Calculations on a neutral Ba vacancy in BaPt4In (F-43m) (24-atom cell, from the pure elements) with r²SCAN+SOC yield a defect formation energy of 1.83 eV.
With HSE06, we obtain for a neutral Pd antisite on the Zr site in intermetallic HfZr2Pd (#123) (32-atom simulation cell, with respect to the elemental phases) (remark: doubtful: it includes the strain energy of another functional's geometry) a defect formation energy of -0.68 eV.